| compound | symmetry | system | method | result |
|---|---|---|---|---|
| MgPtPd2 | P4/mmm, no. 123 | - | PBEsol | lowest Γ-point phonon frequency excluding acoustic modes (imaginary reported as negative) 129.8 cm^-1 |
| HfAlS2 | R-3m, no. 166 | in the HfInS2 lattice | r²SCAN | bulk elastic modulus 14 GPa |
| Ag3Cd | Pm-3m, no. 221 | in the Ag3In lattice | MS2 | average DOS within approximately ±0.2 eV of the Fermi level 0.275 states/eV per atom |
| LiMgIr4Sn4 | Pmm2, no. 25 | (001) in-plane biaxial strain of +1.5% | PBEsol | average DOS within approximately ±0.2 eV of the Fermi level 0.445 states/eV per atom; average in-plane stress (σxx + σyy)/2 (tensile > 0) 2.606 GPa |